According to HSE06, Zr4YN6 (Cmcm) has a calculated energy gap of 0.00 eV.

At the r2SCAN level, CoAcGeH (P4/nmm) shows a calculated energy gap of 0.00 eV.

At the HSE06 level, IrMnPbO6 (P-31c) shows a calculated energy gap of 0.65 eV.

At the HSE06 level, Y3SiTe2 (C2/c) shows a calculated energy gap of 0.00 eV.

At the HSE06 level, CuLaSe2 (P3m1) shows a calculated energy gap of 2.13 eV.

According to HSE06, GaBi3S6 (Cmc2_1) has a calculated energy gap of 2.14 eV.

According to HSE06, PdSr3P4 (Immm) has a calculated energy gap of 0.00 eV.

According to r2SCAN, InAgRh2Sc4 (R-3m) has a calculated energy gap of 0.00 eV.

At the r2SCAN level, Cu3Y2 (Cmcm) shows a calculated energy gap of 0.00 eV.

At the r²SCAN+U level, Sn2NiBa3O9 (P-3m1) shows a calculated energy gap of 0.00 eV.

At the HSE06 level, Sn3Sc4 (I-43d) shows a calculated energy gap of 0.00 eV.

According to r²SCAN+rVV10, KNi(N2HS2)(CN)2 (P2_1/c) has a calculated energy gap of 1.65 eV.

According to r2SCAN, GaPd7As2Te2 (I4/mmm) has a calculated energy gap of 0.00 eV.

At the HSE06 level, Pu2KRb2O7 (I4/mmm) shows a calculated energy gap of 0.00 eV.

According to r2SCAN, Ga2IrGe (Cmcm) has a calculated energy gap of 0.00 eV.

According to HSE06, Ga4Se3S (P63mc) has a calculated energy gap of 1.98 eV.

At the r2SCAN level, Ag2CdGaF8 (P2/m) shows a calculated energy gap of 0.35 eV.

At the HSE06 level, TiCrO4 (C2/m) shows a calculated energy gap of 2.08 eV.

At the HSE06 level, GaYb2AsO6 (C2/m) shows a calculated energy gap of 0.15 eV.

At the HSE06 level, C12H6N18ORb2 (C2/c) shows a calculated energy gap of 4.68 eV.

According to HSE06, Hf4AuN3 (P6_3/mmc) has a calculated energy gap of 0.00 eV.

At the r2SCAN level, Ta2BAs (P6_3/mmc) shows a calculated energy gap of 0.00 eV.

According to r2SCAN, ScMoMn (Imma) has a calculated energy gap of 0.00 eV.

According to HSE06, Nb2BaLiO6F (I-4m2) has a calculated energy gap of 3.33 eV.

At the HSE06 level, ordered Rb0.25K0.75H (I4/mmm) shows a calculated energy gap of 4.14 eV.

According to HSE06, Bi4Sc2Ba3 (C2/m) has a calculated energy gap of 0.19 eV.

According to r²SCAN+rVV10, Cs3AuSe (P21/m) has a calculated energy gap of 0.93 eV.

According to HSE06, SrSiO3 (P212121) has a calculated energy gap of 6.48 eV.

According to HSE06, YbFeP2O8 (C2/m) has a calculated energy gap of 3.69 eV.

According to HSE06, C5H7Cl2N5O (Pnma) has a calculated energy gap of 4.44 eV.

At the HSE06 level, TlRbO2 (R-3m) shows a calculated energy gap of 2.04 eV.

According to HSE06, MgCu2Rb3Cl9 (P-3m1) has a calculated energy gap of 1.10 eV.